We ran rev-vdW-DF2 on the dissociation step *CCCCC → *CCCC + *C on the (111) facet of Ir (remark: this method missed its lab check) and found that its activation energy (Ea) relative to the adsorbed reactant state is 1.28 eV.

We ran optB88-vdW//rev-vdW-DF2 on CO2* → CO* + O* on Rh(111) at a CO precoverage of 6.0 nm⁻² (periodic surface cell of 1.01 square nanometres) (remark: the same calculation in rev-vdW-DF2 missed its lab check on clean surfaces' barriers) and found that its activation energy (Ea) relative to the adsorbed reactant state is 0.90 eV, its activation barrier for the back reaction starting from separately adsorbed products is 1.16 eV, its transition-state level on the energy profile, with the gas-phase reactant as zero is 0.51 eV and its change in transition-state energy from the clean surface, with both energies relative to the gas is 0.21 eV.

We ran r²SCAN+rVV10//rev-vdW-DF2 on the bond scission of adsorbed CH3C(C)C that gives CH2C(C)C* and H* on ruthenium (10-15) (remark: the same calculation in rev-vdW-DF2 missed its lab check) and found that its activation energy (Ea) relative to the adsorbed reactant state is 0.52 eV.

We ran r²SCAN+rVV10//rev-vdW-DF2 on MoO2Br2* dissociation to MoOBr2* + O* on NH/Mo(110) with 7.1 NH species/nm² (periodic surface cell of 1.12 square nanometres) (remark: the same calculation in rev-vdW-DF2 missed its lab check on clean surfaces' barriers; the layer rearranges into a higher form than its reference, and a lower one may exist; the layer has a lower arrangement that the search missed; the search may have missed a lower arrangement of the layer) and found that its activation energy (Ea) relative to the adsorbed reactant state is 0.48 eV.

We ran RPBE//rev-vdW-DF2 on the reaction (CH3)2NNH2* → N(CH3)2* + NH2* on Cu(111) (remark: the reactant is unbound in this method, so this means little) and found that its activation energy (Ea) relative to the adsorbed reactant state is 0.84 eV.